Simulation summary

formula  system  theory  remark  shortest bond length Al-O [Å]  longest bond length Al-O [Å]  bond length Al-F [Å]
amorphous Al2O3 with 7.2 F atoms/nm²  surface Al atom (bonded to 3 O and F; 1.7 Å below the adsorbate-free surface's top heavy atom) beside reacted InMe3 (split into C2H6In (on F) and CH3 (on Al)), coverage 0.90 × 10¹⁴ cm⁻²  r2SCAN+rVV10  one small patch, and a learned potential made the glass; the surface is metastable, as it has a lower form; other products may be lower  1.69  1.83  1.73